First-principles data

compound  space group  case  theory  remark  ΔE$_f$ [eV/atom]
Y5Ga3Ge  Cm  -  PBEsol  -  -0.70
Ti$_4$Nb$_4$Rh  #139  -  SG4  doubtful: it includes the strain energy of another functional's geometry  -0.18
PtSnTe  #29  -  optB88-vdW  doubtful: it includes the strain energy of another functional's geometry  -0.42
Ga$_6$Te$_4$SeS  #8  sheet, 1 layer thick  MACE-MPA-0+D3(BJ) (machine-learned potential)  -  -0.32
Co$_3$Ag$_3$Cu$_2$  #160  -  r2SCAN+rVV10  doubtful: it includes the strain energy of another functional's geometry  0.25
Sb$_6$TeO$_{12}$  #148  -  MACE-MPA-0+D3(BJ) (machine-learned potential)  -  -1.46
CoTeI  #59  -  MACE-MPA-0 (machine-learned potential)  doubtful: it includes the strain energy of another functional's geometry  -0.25
Nb$_2$V$_2$CN$_3$  #156  -  PBEsol  -  -1.04
ordered Si$_{0.5}$Sn$_{0.5}$  #69  -  r²SCAN  -  0.25
PtAuGa$_2$  #26  -  SevenNet-l3i5 (machine-learned potential)  -  -0.46
Pt$_8$Pd  #139  -  PET-MAD-S 1.6 (machine-learned potential)  -  -0.02
PdNiIn$_3$  #164  -  LDA  doubtful: it includes the strain energy of another functional's geometry  -0.32
MgMnIn$_4$Se$_5$S$_3$  #1  -  r²SCAN  doubtful: it includes the strain energy of another functional's geometry  -0.86
FeGaAl  #107  -  r²SCAN  -  -0.09
Cs$_2$CaClI$_3$  #71  -  r²SCAN  -  -2.12
Sc$_5$Ir$_4$Ga  #123  -  PET-OMAD-S (machine-learned potential)  -  -0.94
Rh$_4$InSe$_8$  #216  -  r2SCAN+SOC  -  -0.53
Y$_3$IrAg$_2$  #164  -  PBEsol  -  -0.52
Sc$_2$LiGa$_2$  #127  -  HSE06  -  -0.49
Si$_2$GeC$_2$  #8  -  MS2  doubtful: it includes the strain energy of another functional's geometry  0.14
In$_3$GaAs$_2$Sb$_2$  #38  -  PBEsol  -  -0.11
LaRhPF  #129  -  HSE06  doubtful: it includes the strain energy of another functional's geometry  -2.36
LuScTa2O8  P2  -  LDA  doubtful: it includes the strain energy of another functional's geometry  -3.56
KBaMo$_6$Te$_6$  #174  -  r2SCAN+SOC  -  -0.66